DFT results

Experimentally, LaAl2 (Fd-3m) has a density of 4.74 g/cm³ (X-ray density) and a = 8.13 Å (MgCu2 type).
Q: What does DFT-PBEsol give for cubic Laves phase LaAl2 (Fd-3m)?
A: The density is 4.893 g/cm³, the mean distance to the nearest neighbour is 3.014 Å, the lattice constant a is 8.060 Å and the mean distance from the La site to its 16 nearest neighbours is 3.379 Å.

Task: estimate the DFT-PBEsol result for hexagonal AlCu3 intermetallic (P-6m2).
Answer: density 7.387 g/cm³, mean distance to the nearest neighbour 2.524 Å, lattice constant a 2.646 Å, lattice constant c 8.066 Å and mean distance from the Al site to its 12 nearest neighbours 2.594 Å